Simulation summary

| Compound | Space group | Functional | Lightness (L*) | a* | b* coordinate in CIELAB colour space | CIELAB chroma C* |
|---|---|---|---|---|---|---|
| TiIr3Ga2 | P4/mmm | DFT (r2SCAN) | 76 | 1 | 3 | 3 |
| PbNbS2 | P63/mmc | DFT (r2SCAN) | 69 | -2 | -3 | 4 |
| Y3Rh2PtSn3 | P-62m | DFT (r2SCAN) | 76 | -1 | 3 | 3 |
| BaZnAl | P-6m2 | DFT (r2SCAN) | 75 | 10 | 8 | 13 |